Q: What does r²SCAN-D4/SMD//B3LYP-D4 give for the Si(NHSiH₃)₂(NH₂)-NHSiH₃ + HF reaction in water (Si–N bond breaking, silicon nitride cluster model) (3 additional explicit H₂O, etchant at 1 mol L⁻¹, associative reaction path) (remark: this method missed its lab check)?
A: The Gibbs energy of the product complex relative to the separated reactants (25 °C) is -76.9 kJ/mol.

Task: estimate the harmonic transition-state theory on r²SCAN+rVV10//rev-vdW-DF2 result for the reaction AlH3(N(CH3)3)* → AlH2(N(CH3)3)* + H* on Al-terminated θ-CuAl2(001) precovered with 8.2 Cl per nm² (in-plane cell area 1.46 nm²) (remark: the same calculation in rev-vdW-DF2 missed its lab check on clean surfaces' barriers; the surface itself rearranges; the saddle has no imaginary mode on a rigid slab; the layer rearranges into a higher form than its reference, and a lower one may exist; may be too fast, as any rise to the separated fragments isn't counted).
Answer: log10 of the forward rate constant in s⁻¹ (200 °C) 5.7, log10 of the forward rate constant in s⁻¹ (300 °C) 7.0 and log10 of the forward rate constant in s⁻¹ (400 °C) 7.9

Q: What does ωB97M-V/C-PCM//B3LYP-D4 give for the aqueous cleavage of the Ge-Si bond of Ge(OH)2F-SiH3 (a cluster model of SiGe) by water (3 further explicit waters, in pure water, associative path) (remark: this method missed its lab check; in ωB97M-V/SMD it lies below a neighboring minimum, so is no barrier from that side)?
A: The Gibbs energy of the second transition state relative to the separated reactants (Ge-Si breaks, 25 °C) is 186.9 kJ/mol.

Q: What does rev-vdW-DF2 give for the CH₂CHCHC adsorbate on the Al/Ir-terminated IrAl(110) facet (remark: this method missed its lab check)?
A: The formation energy (against CH4(g) and H2(g)) is 4.20 eV.

Task: estimate the optB88-vdW//rev-vdW-DF2 result for an atom of ruthenium bound to the aluminum-terminated (100) face of RuAl already covered with 5.6 CH₃ units per square nanometer (in-plane cell area 1.07 nm²) (remark: the same calculation in rev-vdW-DF2 missed its lab check on clean surfaces).
Answer: formation energy (against Ru(s)) 1.30 eV and change in adsorption energy from the clean surface (positive if weaker) -0.07 eV

Task: estimate the HSE06 ΔSCF result for an O atom (bonded to 2 Si at 1.64 to 1.65 Å with an angle of 163°; 3.8 Å from the defect's centre; 2.4 Å into the amorphous SiO2 from the interface) at interstitial H (charge +1; 5.4 Å into the amorphous SiO2 from the interface) in a stack of SiO₂/Si(001) (model 2) (remark: atoms' shifts narrowly missed their lab check; one small model of the interface).
Answer: core-level O 1s binding-energy shift (relative to the same atom without the defect) 0.63 eV

Task: estimate the HSE06 ΔSCF on r²SCAN+rVV10 geometries result for a surface Al atom (bonded to 3 O, and to F of the adsorbate; 0.6 Å above the adsorbate-free surface's top heavy atom) beside intact adsorbed WF6 on clean (0001) face of Al₂O₃ in the alpha phase (coverage = 0.73/nm2) (remark: its lab check passed, but had no case like this; partly dissociated, with a bond stretched by over 18%; its calibration, in a metal, may not carry over; at best metastable, as a reacted form is lower; a bond of the surface opens).
Answer: core-level Al 2p3/2 binding energy (from the vacuum level of the adsorbate-free surface, calibrated to one measured line) 79.43 eV

Task: estimate the DFT (r2SCAN) result for a Ga atom (neighbours O at 1.84, 1.85 and 1.91 Å; nearest metal Ga at 2.96 Å; 1.61 Å from the defect) with the most spin in its sphere at an O vacancy (charge +1; the missing O was bonded to 1 Ga and 3 Zn; nearest metals Ga at 1.6 Å, Zn at 2.3 Å, Zn at 2.4 Å, Zn at 2.5 Å and Ga at 3.5 Å) in amorphous GaZnO_x (Ga/Zn = 1/2) (remark: a learned potential made the glass; this form is never the stable one in HSE06).
Answer: net s spin on the atom (in its PAW sphere) 0.095 electrons, net p spin on the atom (in its PAW sphere) 0.107 electrons and net d spin on the atom (in its PAW sphere) 0.007 electrons